Simulation summary

Ti5Si2Bi (Fmmm) | DFT-HSE06 | density of states N(E) averaged over approximately EF ± 0.4 eV 0.691 states/eV per atom
Ni5Ga2Si (I4/mmm), (100) surface, 5.4 Å film | DFT-r2SCAN | γ_surf 1.76 J m⁻²
Ga5PAs4 (I-4m2), (100) face, 4.0-Å-thick slab | DFT-PBEsol | EA 3.75 eV
Ba4Bi2S (C2/m), (010) face, 9.6-Å-thick slab | HISS+SOC | ionisation energy 2.24 eV
GaBAsSb (Pmm2), neutral Sb-on-Ga antisite, 32-atom cell | optB88-vdW | density of states N(E) averaged over approximately EF ± 0.4 eV 0.181 states/eV per atom
Y2Co5Ni5 (Pmmm), Pt substituting for Ni (next to 4 Co and 4 Ni), 1 in 10 | PET-OMat-S (machine-learned potential) | energy of substitution -0.91 eV
TaMoNiAl (F-43m), (110) surface, 4.3 Å film | vdW-DF3-opt2 | density of states N(E) averaged over approximately EF ± 0.2 eV 0.743 states/eV per atom
Pb2CdS3 (Immm), (100) face, 6.0-Å-thick slab | TPSS | E_vac − EF 4.38 eV
BeCdSe2 (Pna21), (100) surface, 13.5 Å film | DFT-HSE06 | calculated Eg^dir 2.881 eV
AgCuTeO (P4/nmm), (100) face, 5.6-Å-thick slab | DFT-PBEsol | calculated band-gap energy 0.00 eV
Y2RhAl4Ge2 (I4/mmm), (100) face, 8.3-Å-thick slab | DFT-r2SCAN | E_vac − EF 4.01 eV
Ga5As3Sb2 (I-4m2), (100) face, 4.1-Å-thick slab | HISS | calculated band-gap energy 1.80 eV; vs lab value: GaAs0.6Sb0.4 (alloy, F-43m): band gap 0.95 eV (298 K, E0 transition; flash-evaporated films and bulk samples, optical measurement)
Ni4ZnO8 (R-3m), neutral Zn_Ni defect (site 2 of 2), 26-atom cell, chemical potentials of the pure elements | DFT-PBEsol (remark: not the ground state; doubtful) | defect formation enthalpy ΔHf 0.50 eV
RuIr7 (Fm-3m) | rev-vdW-DF2 | density of states N(E) averaged over approximately EF ± 0.4 eV 0.963 states/eV per atom
W8Cr (I4/mmm), (110) surface, 13.2 Å film | DFT-HSE06 | density of states N(E) averaged over approximately EF ± 0.2 eV 0.498 states/eV per atom
magnesium hexafluorotitanate (Fm-3m), Ca_Mg defect, 1 in every 8 substituted | DFT-r2SCAN | calculated largest gap near EF 5.184 eV | calculated energy of the lowest unoccupied state relative to the highest occupied state 5.184 eV
MoCr (Pm-3m), (110) face, 10.5-Å-thick slab | DFT-HSE06 | density of states N(E) averaged over approximately EF ± 0.2 eV 0.563 states/eV per atom
CsHgAlF6 (P312), neutral F_i defect, 27 atoms per supercell | DFT-HSE06 | calculated largest gap near EF 4.358 eV | calculated energy of the lowest unoccupied state relative to the highest occupied state 0.912 eV | M_tot per cell 1 Bohr magnetons | maximum spin magnetic moment on a single atom 0.485 Bohr magnetons
Rb2ThSnS4 (P2/m), neutral Vac_Sn defect, 32 atoms per supercell | HSE03 (remark: doubtful) | calculated largest gap near EF 1.152 eV
ThNiPb (F-43m) | r2SCAN+rVV10 | formation enthalpy -0.57 eV atom⁻¹
Y2FeIr4P3 (C222) | MS0 | density of states N(E) averaged over approximately EF ± 0.4 eV 0.306 states/eV per atom | spin polarisation of the electronic states near the Fermi level 15.70 % | maximum spin magnetic moment on a single atom 2.382 Bohr magnetons
NbMo3C2N2 (P-6m2) | mBEEF | density of states N(E) averaged over approximately EF ± 0.4 eV 0.253 states/eV per atom
K2NaI3 (Immm) | DFT-PBEsol | electron effective mass m* 0.30 m_0
Ti2NbAl9 (I4/mmm), Hf substituting for Ti, 1 in 8 | DFT-r2SCAN | density of states N(E) averaged over approximately EF ± 0.4 eV 0.322 states/eV per atom
chalcopyrite cadmium tin arsenide, In_Cd defect, 25% In substitution | DFT-r2SCAN | calculated energy of the lowest unoccupied state relative to the highest occupied state 0.000 eV
Cd7ZnS5Se3 (P3m1), I_Se defect (site 1 of 3), 1 in every 9 substituted | DFT-HSE06 (remark: doubtful) | calculated largest gap near EF 1.249 eV
ferroelectric LiNbO3 (R3c), Pd substituting for Nb, 1 in 8 | B3PW91 | calculated largest gap near EF 1.695 eV | M_tot per cell 1 Bohr magnetons | maximum spin magnetic moment on a single atom 0.245 Bohr magnetons; vs lab value: undoped LiNbO3 (trigonal, R3c): band gap 4.0 eV
ScCrO4 (I41/amd), (110) face, 4.8-Å-thick slab | DFT-HSE06 | calculated band-gap energy 2.45 eV
Sc4ZrZn (P4/mmm), (110) face, 4.5-Å-thick slab | DFT-PBEsol | density of states N(E) averaged over approximately EF ± 0.2 eV 1.478 states/eV per atom
ScSbSe2Te, atomically thin sheet | DFT-PBEsol (remark: doubtful) | ionisation energy 4.79 eV
Ta3WMo (C2/m), (110) surface, 8.6 Å film | DFT-PBEsol | γ_surf 3.29 J m⁻²
HfAgZn14 (Amm2), neutral Vac_Zn defect (next to 1 Ag, 1 Hf and 12 Zn), 32-atom cell, chemical potentials of the pure elements | DFT-PBEsol | defect formation enthalpy ΔHf 0.81 eV